Computed values

RPBE//rev-vdW-DF2 run on adsorbed AlClI → adsorbed AlI + adsorbed Cl on η2-CuAl(001) with Al/Cu termination, lattice axes labelled so that b < c < a finished: activation barrier from the adsorbed reactant = 0.43 eV
rev-vdW-DF2 run on reaction Al(dmap)* → Al* + dmap* on Al-terminated NiAl(100), dmap: 1-dimethylamino-2-propoxide (remark: this method missed its lab check; DFT didn't follow the whole path) finished: activation barrier from the adsorbed reactant = 1.00 eV
optB88-vdW//rev-vdW-DF2 run on elementary step H₂O₂* → OOH* + H* on EtCp-covered Ir(111) (1.9 EtCp nm⁻²), surface cell area 1.61 nm² (remark: the same calculation in rev-vdW-DF2 missed its lab check on clean surfaces' barriers) finished: activation barrier from the adsorbed reactant = 0.39 eV
r2SCAN+rVV10//rev-vdW-DF2 run on surface reaction CHCN_ads → CH_ads + CN_ads at the Co/Si-terminated (110) surface of CoSi₂ (remark: the same calculation in rev-vdW-DF2 missed its lab check; the barrier may be too low, as DFT didn't follow the whole path) finished: activation barrier from the adsorbed reactant = 1.36 eV
optB88-vdW//rev-vdW-DF2 run on Ru(CO)₄(a) → Ru(CO)₃(a) + CO(a) on the ruthenium (0001) surface (remark: the same calculation in rev-vdW-DF2 missed its lab check; a ligand is bound by another atom than usual; it probably has a faster way to split; an earlier saddle may be higher) finished: activation barrier from the adsorbed reactant = 0.10 eV
RPBE//rev-vdW-DF2 run on reaction Al(hfac)I* → Al(hfac)* + I* on Al/Cu-terminated θ-CuAl2(101), hfac: hexafluoroacetylacetonate finished: activation barrier from the adsorbed reactant = 0.28 eV
RPBE//rev-vdW-DF2 run on the reaction Si3H8* → SiH3SiH2* + SiH3* on Si-terminated NiSi2(111) precovered with 7.8 CO per nm², 1.15 nm² cell (remark: the surface itself rearranges; the layer rearranges into a lower form than its reference; an adsorbed state may be short-lived; the layer has a lower arrangement that the search missed; counts from the reactant's rearranged layer; the top may be too high, as its layer is in a higher form than the reactant's; the layer is metastable; only an estimate, as no saddle converged; the reactant is unbound in this method, so this means little) finished: activation barrier from the adsorbed reactant = 2.54 eV
RPBE//rev-vdW-DF2 run on reaction cyclo[CCHCHCHCHCH]* → CHCHCHCHCHC* on Al/Ru-terminated RuAl(110) finished: activation barrier from the adsorbed reactant = 0.57 eV
RPBE//rev-vdW-DF2 run on *CH₃CH(CH₃)O → *CH₃CHCH₃ + *O on the Si/Ti-terminated Ti₅Si₃(0001) facet (remark: the program warned about an electronic state) finished: activation barrier from the adsorbed reactant = 0.61 eV
rev-vdW-DF2 run on reaction Mo(C6H6)2* → Mo(cyclo[CCHCHCHCHCH])(C6H6)* + H* on Mo(321) precovered with 10.8 O per nm², surface cell area 1.67 nm² (remark: this method missed its lab check on clean surfaces' barriers; includes a transfer of charge that depends on the cell, and is probably overstated; an adsorbed state may be short-lived; it may split as it lands) finished: activation barrier from the adsorbed reactant = 0.74 eV
rev-vdW-DF2 run on the reaction Rh(hfac)(CO)2* → Rh(hfac)(CO)* + CO* on Rh(111) precovered with 23.5 B per nm², 1.57 nm² cell, hfac: hexafluoroacetylacetonate (remark: this method missed its lab check on clean surfaces' barriers; the surface itself rearranges; the layer has a lower arrangement that the search missed; the barrier may be too high, as the path starts above the reactants' lowest state; the search may have missed a lower arrangement of the layer) finished: activation barrier from the adsorbed reactant = 0.55 eV
rev-vdW-DF2 run on the reaction AlH(dmap)* → AlH* + dmap* on Al-terminated Ni2Al3(10-11), dmap: 1-dimethylamino-2-propoxide (remark: this method missed its lab check; DFT didn't follow the whole path) finished: activation barrier from the adsorbed reactant = 0.99 eV
optB88-vdW//rev-vdW-DF2 run on the reaction cyclo[CH(SiCl2)CHCHCHCH]* → (Cp)* + SiCl2* on Mo/Si-terminated tetragonal MoSi2(110) (remark: the same calculation in rev-vdW-DF2 missed its lab check) finished: activation barrier from the adsorbed reactant = 1.01 eV
optB88-vdW//rev-vdW-DF2 run on reaction Al(N(CH3)3)* → Al* + N(CH3)3* on Al-terminated D023-ZrAl3(110) (remark: the same calculation in rev-vdW-DF2 missed its lab check) finished: activation barrier from the adsorbed reactant = 0.36 eV
optB88-vdW//rev-vdW-DF2 run on SiH₄* dissociation to SiH₃* + H* on the (112) face of Si-terminated tetragonal WSi₂ carrying 4.0 N(CH₃)₂ per nm², surface cell area 1.24 nm² (remark: the same calculation in rev-vdW-DF2 missed its lab check on clean surfaces' barriers) finished: activation barrier from the adsorbed reactant = 0.83 eV, reverse activation barrier from the separately adsorbed products = 1.47 eV, energy of the transition state relative to the gas-phase reactant = 0.51 eV
r2SCAN+rVV10//rev-vdW-DF2 run on the reaction cyclo[CCHCHCHCHCH]* → cyclo[CCCHCHCHCH]* + H* on Pt(111) (remark: the same calculation in rev-vdW-DF2 missed its lab check) finished: activation barrier from the adsorbed reactant = 1.04 eV